Calculations on neutral S_Mo in ordered W₀.₅Mo₀.₅S₁.₅Se₀.₅ (space group P3m1) (24-site supercell, all Δμ = 0 relative to the elemental phases) with PBE+D3(BJ) yield an E_f of 5.7 eV. With DFT-LDA, we obtain for neutral V_Y in yttrium iridium silicide (YIr₂Si₂) (space group I4/mmm) (25-site supercell, all Δμ = 0 relative to the elemental phases) an E_f of 4.6 eV.